Computed values

With hybrid DFT (HSE06), we obtain for the As-Sc pair (As_N–Sc_Ga) in GaN (charge +2, spin 1, about Cs symmetry, nucleus: Ga with 4 N at 1.92 to 1.97 Å, 5.01 Å from the atom with the most spin, mean of 2 alike) (remark: rough, as it's sensitive to the k-mesh; the isotropic part lacks core polarization) a ⁶⁹Ga A-tensor eigenvalue of least magnitude of -5.87 MHz, a ⁶⁹Ga A-tensor eigenvalue of intermediate magnitude of -13.0 MHz and a gallium-69 hyperfine parameter along the principal axis of strongest coupling of -13.6 MHz.
Calculations on Be on Ga's site next to Li on Ga's site in β-Ga2O3 [C2/m] (charge 0, spin 1/2, on the Ga site with 4 O at a mean 1.84 Å and the Ga site with 4 O at a mean 1.84 Å, about C1 symmetry, nucleus: Ga with 6 O at 1.94 to 2.08 Å, 1.96 Å from the atom with the most spin) with hybrid DFT (HSE06) (remark: the isotropic part lacks core polarization) yield a ⁶⁹Ga A-tensor eigenvalue of least magnitude of -58.8 MHz, a ⁶⁹Ga A-tensor eigenvalue of intermediate magnitude of -60.0 MHz and a gallium-69 hyperfine parameter along the principal axis of strongest coupling of -60.7 MHz.